| crystal | symmetry | case | functional | remark | result |
|---|---|---|---|---|---|
| AlZn | Fd$\bar{3}$m, no. 227 | using the LiAl cell parameters | GGA-PBEsol | doubtful | density of electronic states g(E) within roughly 0.2 eV on either side of the Fermi level 0.350 states/eV per atom |
| cubic perovskite BaRuO3 | Pm-3m | - | GGA-PBE | - | density of electronic states g(E) within roughly 0.2 eV on either side of the Fermi level 0.440 states/eV per atom; DOS spin polarization near E$_F$ -6.64 %; VRH shear modulus G 83.72 GPa; polycrystalline Young's modulus (Hill) 211.3 GPa; elastic stiffness constant C$_{11}$ 256.4 GPa; elastic stiffness constant C$_{12}$ 93.81 GPa |
| Ti$_5$C$_2$N$_3$ | C2/m, no. 12 | - | r2SCAN meta-GGA | - | density of electronic states g(E) within roughly 0.2 eV on either side of the Fermi level 0.334 states/eV per atom |
| NiCo$_2$FeB$_2$ | Cm, no. 8 | under biaxial strain of +2% in the (001) plane, other dimensions fixed | GGA-PBE | - | density of electronic states g(E) within roughly 0.2 eV on either side of the Fermi level 1.002 states/eV per atom; DOS spin polarization near E$_F$ -57.30 %; maximum site-projected spin moment 2.205 μ_B; E(ε) − E(0) 9.427 meV per atom; average of the two in-plane principal stresses (tension taken as positive) 9.254 GPa |
| Ga$_2$SeTe$_2$ | - | atomically thin sheet, using the Sc$_2$SeTe$_2$ cell parameters | GGA-PBE | - | density of electronic states g(E) within roughly 0.2 eV on either side of the Fermi level 0.479 states/eV per atom |
| LaTe | Fm-3m | on the lattice of LaSe | PW91 | - | density of electronic states g(E) within roughly 0.2 eV on either side of the Fermi level 0.581 states/eV per atom; ⟨v$_F$⟩ 7.415 10⁵ m/s |
| HfTaSe4 | P2/m | +2.4% biaxial strain in the (100) plane, other dimensions held | GGA-PBE | - | density of electronic states g(E) within roughly 0.2 eV on either side of the Fermi level 0.381 states/eV per atom |
| Al$_4$Ni$_3$Cu | P4/mmm, no. 123 | using the PtNi$_3$Al$_4$ cell parameters | AM05 | - | density of electronic states g(E) within roughly 0.2 eV on either side of the Fermi level 0.327 states/eV per atom |